First-principles data

At the r²SCAN+SOC level, rubidium dichloroiodide (RbICl2) (P63/mmc, #194) shows an orientationally averaged effective hole mass (harmonic average) of 2.163 m0.

According to r²SCAN+D3(BJ)-ATM, SrInAlTe4 (P4/nbm, #125) has an orientationally averaged effective hole mass (harmonic average) of 0.592 m0.